Simulation summary

| crystal | system | method | remark | result |
|---|---|---|---|---|
| clean W(110) surface | reaction [C4H9S]* + Si2Cl6 → Cl* + [C4H9S]Si(SiCl3)Cl2 at a full inhibitor layer of butanethiol (bound by BuSH → C4H9S* + ½ H2; 6.1 per nm²), 1.48 nm² supercell, gas pressure 10 Pa | transition-state theory on r²SCAN+rVV10 | not checked against measurements; an inhibitor lifts off the surface, over an unknown barrier; from a constrained structure, not a true saddle; the final products' energy is unknown; with estimated vibrations | log10(r_net / s⁻¹) per site at 250 °C, competing reactions neglected -32.3; log10(r_net / s⁻¹) per site at 400 °C, competing reactions neglected -25.2; log10(r_net / s⁻¹) per site at 550 °C, competing reactions neglected -20.7 |
| clean Pt(111) surface | reaction C4H9S* → C4H9* + S* at a full inhibitor layer of butanethiol (bound by BuSH → C4H9S* + ½ H2; 5.4 per nm²), A = 1.67 nm² per cell | transition-state theory on rev-vdW-DF2//r²SCAN+rVV10 | r2SCAN+rVV10 missed its lab check on layers' densities and losses; the products may lie far above their lowest places; the reference surface relaxed to a lower form; with estimated vibrations | log10 of the reverse rate constant in s⁻¹ at 250 °C 7.2 |
| a-HfO2 (6.7 OH/nm²) | reaction [C7H7N]H* + Hf(NMe2)4 → [C7H7N]Hf(NMe2)3* + HNMe2 (Hf(NMe2)4 = tetrakis(dimethylamido)hafnium) at a full inhibitor layer of p-toluidine (bound by toluidine + OH* → C7H8N* + H2O; 4.2 per nm²), less one molecule per cell,, 1.19 nm² supercell, gas pressure 10 Pa | transition-state theory on HSE06-D3(BJ)//r²SCAN+rVV10 | not checked against measurements; an unconfirmed saddle; one patch of a glass that a learned potential made; other bonds change too; with estimated vibrations | Arrhenius activation energy for reaction from the adsorbed state (250 °C) 2.22 eV; decadic logarithm of the rate coefficient in s⁻¹ for reaction out of the adsorbed state at 250 °C -12.3; log10 of the reverse rate constant in s⁻¹ at 250 °C 8.8; log10 of the reaction probability at 250 °C -23.7 |
| β-Si3N4(0001) with 6.0 OH and 6.0 NH per nm², carrying the product of O-H* + Mo(MeCp)(CO)2(NO) → O-Mo(CO)2(NO)* + MeCpH | reaction Mo(CO)2(NO)* + H2 → MoH(CO)2(NO)* + H* (with that H on an atom that held the fragment), 1.50 nm² supercell, gas pressure 10 Pa | transition-state theory on optB88-vdW//r²SCAN+rVV10 | not checked against measurements; the precursor's own reaction is doubtful; the slab has a lower form; with estimated vibrations | decadic logarithm of the rate coefficient in s⁻¹ for reaction out of the adsorbed state at 250 °C 2.9 |
| Si(100)-(2×1), with one H on each dimer atom, carrying the product of Si-H* + Ru(C6H6)(chd) → Si-Ru(C6H6)(chd·H)* | reaction Ru(C6H6)(chd·H)* + H2 → RuH(C6H6)* + chd·H2, A = 1.18 nm² per cell | optB88-vdW//r²SCAN+rVV10 | not checked against measurements; a higher saddle may lie on the way; a lower path may exist; the saddle covers only part of the step | ΔE‡ (from the adsorbed state) 0.91 eV; ΔE_TS (vs. separated reactants) 0.80 eV |
| a-InGaZnO4 (6.9 OH/nm²) | reaction MoF6 → MoF5* + F* (with one of the surface's O pulled off it and onto the Mo), 1.16 nm² supercell, gas pressure 10 Pa | transition-state theory on ωB97M-V//r²SCAN+rVV10 | r2SCAN+rVV10 missed its lab check on sticking probabilities; a lower, reacted state exists; an approximate top, which may be no true saddle; includes a rearrangement of the surface; one patch of a glass that a learned potential made; other bonds change too; the saddle covers only part of the step; the saddle may be that of another motion; the slab has a lower form; with estimated vibrations | log10 of the site-normalised forward rate (s⁻¹) at 250 °C, reverse step neglected 4.2 |
| a-SiO2 (4.1 OH/nm²) | reaction [C8H17O3P]H* + MoO2Cl2 → [C8H17O3P]MoO2Cl* + HCl at a full inhibitor layer of octylphosphonic acid (bound by OctPO3H2 + OH* → PC8H18O3* + H2O; 4.1 per nm²), 1.45 nm² supercell, gas pressure 10 Pa | transition-state theory on optB88-vdW//r²SCAN+rVV10 | not checked against measurements; a chelated product may be lower; one patch of a glass that a learned potential made; the separated products may be too high; the slab has a lower form; with estimated vibrations | −k_B d ln k_des/d(1/T) of the gaseous product at 400 °C 0.67 eV; 400 °C desorption rate constant of the gaseous product, as log10(k/s⁻¹) 10.9 |
| bare Cu(100) | reaction Ru(EtCp)2 → C14H17Ru* + H* (by C-H scission; Ru(EtCp)2 = bis(ethylcyclopentadienyl)ruthenium) at a full inhibitor layer of (dimethylamino)trimethylsilane (bound by SiMe3(NMe2) → SiC5H14N* + ½ H2; 2.0 per nm²), 1.01 nm² cell, gas at 10 Pa | transition-state theory on rev-vdW-DF2//r²SCAN+rVV10 | not checked against measurements; crowded by its periodic images; with estimated vibrations | Arrhenius activation energy for reaction from the adsorbed state (250 °C) 1.97 eV; decadic logarithm of the rate coefficient in s⁻¹ for reaction out of the adsorbed state at 250 °C -5.3 |
| wurtzite CoO(0001) with 5.7 bridging OH per nm² (a model of cobalt's native oxide) | reaction O-H* + HfCl4 → O-HfCl3* + HCl at a full inhibitor layer of 3-hexyne (bound by hexyne + H* → C6H11*; 2.8 per nm²), less one molecule per cell,, 1.40 nm² cell, gas at 10 Pa | transition-state theory on r²SCAN+rVV10 | not checked against measurements; from a constrained structure, not a true saddle; the products lie above the transition state; with estimated vibrations | Arrhenius activation energy for reaction from the adsorbed state (250 °C) 1.09 eV; log10 of the frequency factor for reaction of the adsorbed molecule in s⁻¹ at 250 °C 13.1; decadic logarithm of the rate coefficient in s⁻¹ for reaction out of the adsorbed state at 250 °C 2.6; log10 of the reaction probability at 250 °C 0.0 |
| amorphous Al2O3 surface with 7.2 F atoms per nm² | reaction HfCl4 → HfCl3* + Cl* at a full inhibitor layer of (dimethylamino)trimethylsilane (bound by SiMe3(NMe2) → SiMe3(NMe2)*; 0.9 per nm²), 1.11 nm² supercell, gas pressure 10 Pa | transition-state theory on HSE06-D3(BJ)//r²SCAN+rVV10 | not checked against measurements; from a constrained structure, not a true saddle; one patch of a glass that a learned potential made; the product can fall back, so it assumes a further step that takes 1 s; the slab has a lower form; with estimated vibrations | log10(r_net / s⁻¹) per site at 150 °C, competing reactions neglected -1.2; log10(r_net / s⁻¹) per site at 250 °C, competing reactions neglected -1.2; log10(r_net / s⁻¹) per site at 350 °C, competing reactions neglected -2.9 |
| clean TiN (100) facet | reaction [C2H5S]* + Mo(CO)6 → [C2H5S]Mo(CO)5* + CO at a full inhibitor layer of diethyl sulfide (bound by Et2S → C2H5S* + C2H5*; 2.2 per nm²), A = 1.78 nm² per cell | r²SCAN+rVV10 | an unconfirmed saddle | QTAIM charge of the reacting C atom at the transition state 1.04 e |
| clean Ru(0001) surface | reaction C2F3O2* + H2 → CF3COOH + H* at a full inhibitor layer of CF3COOH (bound by CF3COOH → C2O2F3* + ½ H2; 6.3 per nm²), A = 1.57 nm² per cell | RPBE//r²SCAN+rVV10 | r2SCAN+rVV10 missed its lab check on layers' densities and losses | ΔE‡ (from the adsorbed state) 0.90 eV; ΔE_TS (vs. separated reactants) 0.90 eV; ΔE_r for forming the adsorbed products from the non-interacting reactants 0.18 eV; E(separated products) − E(separated reactants) -2.33 eV; product desorption energy -2.51 eV |